At the r2SCAN level, LiTlO2 in I-42d, No. 122 shows a volumetric mass density of 7.39 g cm⁻³ and a cohesion energy of 3.57 eV per atom.

According to r2SCAN, Ti2Nb3Re2Cu in P4/mmm, No. 123 has a volumetric mass density of 10.57 g cm⁻³, a cohesion energy of 6.20 eV per atom and a DOS at E_F of 0.73 per eV per atom.